First-principles data

According to ωB97X-D3(BJ), gaseous InCl3(OH2) (name: aquatrichloroindium) has a maximum Cl-In-O angle of 105 deg.